Computed values

At the r2SCAN+rVV10 on rescaled rev-vdW-DF2 geometries level, Pt-substituted RhAl(110) (one Al replaced in the terminating Al/Rh plane) (remark: the same calculation in rev-vdW-DF2 missed its lab check on pure metals) shows an energy to replace one aluminum atom with platinum using the elemental solids as reservoirs of 2.08 eV and a ΔE_seg (this site minus the equivalent site at 4.3 Å depth) of -0.94 eV.
At the DD-r2SCAN level, Mg on the Hf site next to interstitial H (Mg_Hf–H_i) in monoclinic HfO2 (lowest-energy structure taken separately for each charge) (remark: not checked against measurements) shows a relaxation volume (charge state -1, electron reservoir at the VBM) of 2.0 Å³, a relaxation volume at charge -1, Fermi level at the bottom of the conduction band of 0.8 Å³, a strain derivative of the defect formation energy, dE_f/dε, for biaxial tension in the (001) plane, q = -1, EF at the VBM of -25 meV/% and a first derivative of the defect formation energy with respect to tensile strain, [100] uniaxial stress, q = -1, Fermi level pinned at the top of the valence band of -71 meV/%.
According to HSE06-D3(BJ)//r2SCAN+rVV10, the reaction O-H* + O-Sn(NMe2)3* → (O)2Sn(NMe2)2* + HNMe2 (later ligand exchange; following O-H* + Sn(NMe2)4 → O-Sn(NMe2)3* + HNMe2; the grafted Sn is bonded to one O and one OH of the surface) on hydroxylated (110) face of rutile SnO2 with 4.7 terminal OH and 4.7 bridging OH per nm² (in-plane supercell area 1.29 nm²) (remark: r2SCAN+rVV10 missed its lab check on barriers; a lower path may exist; other bonds change too; sensitive to the slab's thickness) has an Ea,rev (from adsorbed products) of 0.50 eV and an overall barrier height, largest energy difference between any state and a later, higher one, counting desorption of 0.82 eV.
At the r2SCAN+rVV10 level, the reaction HfCl4 → HfCl3* + Cl* at a full inhibitor layer of butanethiol (bound by BuSH → C4H9S* + H*; 2.5 per nm²), less one molecule per cell, on bare TiC(100) (1.21 nm² cell) (remark: not checked against measurements) shows a transition-state energy relative to the separated reactants of -1.70 eV, a surface reaction barrier starting from the adsorbed state of 1.25 eV, a shift of the transition-state energy by the inhibitor, inhibited less uninhibited surface, each at its best site of -0.61 eV and an E(adsorbed products) − E(separated reactants) of -1.77 eV.
At the transition-state theory on r2SCAN+rVV10 level, the reaction Si-O + HCl → Si-Cl + H-O of one molecule with one Si-O bond in fluorine-doped silicate glass (SiOF) with 7 at% F (Si36F8O68 supercell) (one site chosen for a low-lying TS, d(Si–O) = 1.62 Å, ∠Si–O–Si = 131°, 4 O on the attacked Si, 2 Si on the leaving O) (remark: not checked against measurements; the glass is a bond-switching model; rough, as the saddle's unstable mode wasn't resolved; leaves out any barrier to the bond's final parting; a higher saddle may lie on the way; no tunnelling or back reaction) shows a base-10 logarithm of the ZPE-inclusive rate prefactor in s⁻¹ at 25 °C of 11.3, a log₁₀ k (k in s⁻¹, from the reactant complex, 400 °C) of 2.5, a log10(r/s⁻¹) for the per-bond rate r at 400 °C and an equilibrium gas pressure of 1 bar of -1.8, a base-10 logarithm of the ZPE-inclusive rate prefactor in s⁻¹ at 400 °C of 11.4, a log₁₀ k (k in s⁻¹, from the reactant complex, 900 °C) of 6.3 and a log10(r/s⁻¹) for the per-bond rate r at 900 °C and an equilibrium gas pressure of 1 bar of 1.2.
At the r2SCAN+rVV10 level, tetrakis(dimethylamido)hafnium adsorbed on NH-terminated TiN(111) (a full NH monolayer on the sites of the next N layer) (in-plane cell area 0.93 nm²) shows a minimum N(molecule)–H(surface) distance of 2.44 Å and an adsorbate net charge from Bader analysis of 0.02 e.
According to r2SCAN+rVV10, a C atom (in CH3AlCl; bonded to 3 H and Al) of reacted AlMe2Cl (split into CH3AlCl (on Si) and CH3 (on Si)) on bare Si(100) in the p(2×2) buckled-dimer reconstruction (θ = 0.85 nm⁻²) (remark: other products may be lower) has a carbon–hydrogen bond length of 1.09 Å, a carbon–aluminum bond length of 1.95 Å and a Δz above the uppermost heavy atom of the adsorbate-free surface of 2.0 Å.
At the rev-vdW-DF2 level, CH3C(C)N* → CH3CC* + N* on Mo(321) shows a dTS(C-N), breaking bond of 1.78 Å, an absolute value of the transition-state imaginary frequency, frozen slab of 460 1/cm, a net Bader charge on the adsorbate in the activated complex of -2.17 e and a ΔE_ZPE‡ for the forward reaction of -0.07 eV.
According to RPBE//r2SCAN+rVV10, the reaction O-H* + SiH2Me2 → O-SiHMe2* + H2 (first ligand exchange) on amorphous SiO2 surface with 4.1 OH groups per square nanometer (A_cell = 1.45 nm²) (remark: r2SCAN+rVV10 missed its lab check on barriers; one patch of a glass that a learned potential made) has an E_act (adsorbed reactants → TS) of 1.65 eV, a transition-state energy relative to the separated reactants of 1.80 eV, an activation barrier for the reverse reaction, starting from the adsorbed products of 2.39 eV and a largest energy rise from any state to any later state along the reaction coordinate, including product desorption of 1.80 eV.
At the HSE level, oxygen-vacancy–hydrogen complex near the interface of an amorphous HfO2 film on amorphous In3GaZn2O8 (d_int = 0.1 Å (in a-HfO2, from interface #1)) (remark: one site in one model; a lower structure may be missing; the passivant doesn't stay bonded at the defect; includes a wider rearrangement of the stack; not checked against measurements) shows a ΔE of the passivation reaction with H2 molecules as reference, EF = midgap of a-In3GaZn2O8 (ΔE < 0 exothermic) of -2.18 eV.
At the r2SCAN with half a core hole level, an O atom (neighbours Ga at 1.84 Å (which has 4 O), Ga at 1.84 Å (4 O), In at 2.20 Å (6 O)) in amorphous In-Ga-Zn oxide (In:Ga:Zn = 4:2:3) (defect-free, quenched sample 3, 1 eV broadening, energy scale calibrated to ZnO's measured peak) (remark: such values missed their lab check; a learned potential made the glass) shows an E_onset (O K-edge, σ = 0.25 Mb) of 532.83 eV, a center of gravity of the O K-edge absorption from 528 to 548 eV of 538.87 eV, a X-ray absorption peak energy Ep (O K edge, 1st of 3 peaks) of 535.6 eV, an O K-edge photoabsorption peak location (no. 2 of 3) of 537.6 eV and an O K-edge absorption peak energy (3rd of 3 peaks) of 545.3 eV.
According to r2SCAN+rVV10, AlN (wurtzite), Gd content 8.33% of cation sites ((0001) film, in-plane biaxial strain +3%, a single quasi-random Al44Gd4N48 configuration) (remark: not checked against measurements) has a static k value perpendicular to the c-axis at fixed strain of 9.18 and an εzz (static, z ∥ c) at constant strain of 11.11.